| Compound | Symmetry | System | Theory | Remark | Result | measured |
|---|---|---|---|---|---|---|
| beta-Si3N4 | P63/m | (0001) surface, 7.3 Å film | HSE06@PBE | - | ionization energy 6.63 eV | - |
| NbVN2 | P3m1 | - | DFT (PBEsol) | - | volume 11.6 Å³ per atom | - |
| Ni2PtPd3Si3 | Amm2 | - | DFT-LDA | doubtful: it includes the strain energy of another functional's geometry | formation energy -0.62 eV per atom | - |
| rock salt TiC (001) | Fm$\bar{3}$m | 6.4 Å thick film | r2SCAN meta-GGA | - | density of states within about 0.2 eV of the Fermi level 0.169 states/eV per atom | - |
| HfZr4O10 | I4/m | V substituting for Hf, 1 in 4 | WC | - | net spin moment of the cell 1 μB; largest spin moment on one atom 1.061 μB | - |
| SnSiO$_{4}$ (100) | Pmn2$_{1}$ | 7.5 Å thick film | MACE-MPA-0 (machine-learned potential) | - | surface energy 1.35 J/m² | - |
| hafnium zirconium selenide (HfZr$_{2}$Se$_{6}$) | R$\bar{3}$ | - | r²SCAN+D3(BJ) | - | electron effective mass 0.51 electron masses | - |
| tantalum tungsten telluride (TaWTe$_{4}$) | P$\bar{6}$m2 | biaxially strained by -3% in the (0001) plane | rev-vdW-DF2 | doubtful | density of states within about 0.4 eV of the Fermi level 0.508 states/eV per atom | - |
| cubic perovskite SrTiO$_{3}$ | - | neutral vacancy on the strontium sublattice (V$_\text{Sr}$), supercell size: 35 atoms | DFT (PBE) | - | mean outward shift of the defect site's first shell of neighbours 0.074 Å; largest shift of a host atom 0.086 Å | - |
| Ge$_{2}$CO$_{2}$ | I$\bar{4}$m2 | freestanding sheet, 3L | PBE0@PBE | - | electron affinity 5.05 eV | - |
| trigonal LiNbO$_{3}$ (11$\bar{2}$0) | - | 10.4 Å thick film | DFT (PBEsol) | - | calculated smallest direct gap 3.106 eV | bulk LiNbO3 (R3c): smallest direct gap 4.0 eV (single crystal, 298 K, direct transition) |
| NiPS$_{4}$ | C2/m | - | r²SCAN+rVV10 | - | calculated band gap 0.00 eV | - |